Simulation summary

- zinc-blende BP, species: P: r²SCAN energy to give off solid P 0.71 eV per P atom, mass that the first step gives off as P 61.8 %
- LaFe2P2 in I4/mmm, species: P: r²SCAN+rVV10 energy to give off solid P 0.88 eV per P atom, mass that the first step gives off as P 3.3 %
- BrCl₂P in Pnma, species: P: r²SCAN+D4 energy to give off solid P 0.98 eV per P atom, mass that the first step gives off as P 3.4 %